First-principles data

Sb2Se3, sheet / HSE06@PBE / electron affinity (EA) 4.13 eV
molybdenum tungsten sulfide (MoWS4), 2D sheet / DFT-LDA / electron affinity (EA) 4.20 eV
SnSiS2Se2, 2D sheet, +6% equibiaxial in-plane strain / r²SCAN (remark: doubtful) / electron affinity (EA) 6.12 eV
Bi2Te2Se, 2D sheet, +1% equibiaxial in-plane strain / WC (remark: doubtful) / electron affinity (EA) 5.45 eV
SnS2, sheet / HSEsol / electron affinity (EA) 5.12 eV
indium selenide (InSe), 2D sheet / PW91+SOC / electron affinity (EA) 3.65 eV
MoW3Se6Te2, sheet, +1% uniaxial strain in its plane, at right angles to a shortest lattice vector / r²SCAN (remark: doubtful) / electron affinity (EA) 3.44 eV
molybdenum sulfide (MoS2), 2D sheet / DFT-LDA / electron affinity (EA) 4.31 eV
GeSb2Te4, 2D sheet / HSE06@PBE (remark: doubtful) / electron affinity (EA) 4.52 eV
Al2TeSe, 2D sheet / DFT-LDA (remark: doubtful) / electron affinity (EA) 3.95 eV
zirconium selenide (ZrSe3), 2D sheet, +1.6% equibiaxial in-plane strain / DFT-LDA / electron affinity (EA) 5.13 eV
manganese bromide (MnBr2), 2D sheet, +0.5% equibiaxial in-plane strain / r2SCAN0 / electron affinity (EA) 2.39 eV
Sn2SSe, 2D sheet / LAK / electron affinity (EA) 2.81 eV
SnGeO4, 2D sheet, uniaxial ε = -0.8% along the shortest lattice translation / rSCAN / electron affinity (EA) 5.35 eV
Al4Se3S, 2D sheet / HSE06@PBE / electron affinity (EA) 3.61 eV
HfSSe, 2D sheet, in the PtSSe lattice / HSE / electron affinity (EA) 4.86 eV
tin sulfide (SnS), 2D sheet / revPBE / electron affinity (EA) 2.94 eV
SnGeBi4Te8, 2D sheet, uniaxial strain of +2% in the sheet plane, transverse to the shortest primitive vector, no Poisson relaxation / DFT-LDA (remark: doubtful) / electron affinity (EA) 5.25 eV
cadmium oxide (CdO), 2D sheet, +1.2% equibiaxial in-plane strain / rSCAN / electron affinity (EA) 4.13 eV
GaP, sheet / PBE+D3 / electron affinity (EA) 4.27 eV
hafnium zirconium sulfide (HfZrS4), 2D sheet, uniaxial ε = +3.6% along the shortest lattice translation / r²SCAN / electron affinity (EA) 5.17 eV
tungsten molybdenum selenide (WMoSe4), 2D sheet, +1.5% in-plane uniaxial strain perpendicular to the shortest lattice vector / GGA-PBE / electron affinity (EA) 3.86 eV
HfPtSSe3, 2D sheet, +1% equibiaxial in-plane strain / HSE06@PBE (remark: doubtful) / electron affinity (EA) 4.63 eV
CdBr2, sheet, on the lattice of CdCl2 / HSE06@PBE / electron affinity (EA) 3.50 eV
Hf2TiS5Se, 2D sheet / WC / electron affinity (EA) 5.61 eV
hafnium zirconium tin selenide (HfZrSnSe6), 2D sheet, +1.5% equibiaxial in-plane strain / DFT-LDA / electron affinity (EA) 5.63 eV
BiSBr, 2D sheet / r²SCAN / electron affinity (EA) 5.00 eV
WMoS2Te2, 2D sheet / DFT-LDA / electron affinity (EA) 4.13 eV
tungsten telluride (WTe2), 2D sheet / GGA-PBEsol / electron affinity (EA) 3.55 eV
SnPt2Se6, sheet, on the lattice of SnPt2S6 / r²SCAN / electron affinity (EA) 4.49 eV
Hf2TiSnS8, sheet, +1.5% uniaxial strain in its plane, at right angles to a shortest lattice vector / HSEsol / electron affinity (EA) 5.56 eV
hafnium zirconium selenide (Hf2ZrSe6), 2D sheet, -1.5% equibiaxial in-plane strain / GGA-PBEsol / electron affinity (EA) 5.14 eV